With r2SCAN+rVV10, we obtain for orthorhombic BeHI [Pna2₁, no. 33] a pressure coefficient of the mean refractive index of 44.67 10⁻³ per GPa, a maximum stress-optic coefficient of 14.43 per TPa, a highest AO figure of merit for longitudinal acoustic waves of 59.62 10⁻¹⁵ s³/kg and a maximum Brillouin figure of merit n⁷p²/(ρv) of 871 10⁻⁹ m² s/kg. Calculations on cubic PbO [P2₁3, no. 198] with r²SCAN yield a pressure coefficient of the mean refractive index of 43.40 10⁻³ per GPa, a maximum stress-optic coefficient of 25.59 per TPa, a highest AO figure of merit for longitudinal acoustic waves of 115.88 10⁻¹⁵ s³/kg and a maximum Brillouin figure of merit n⁷p²/(ρv) of 745 10⁻⁹ m² s/kg.